Hf2N2Se (P63/mmc), +1.5% biaxial strain in the (0001) plane, other dimensions held / GGA-PBEsol (remark: without LO-TO splitting) / highest phonon wavenumber at q = 0 (without LO–TO splitting): 626 cm⁻¹
CdCu2Se3SnTe (Cm) / BEEF-vdW (remark: without LO-TO splitting) / highest phonon wavenumber at q = 0 (without LO–TO splitting): 202 cm⁻¹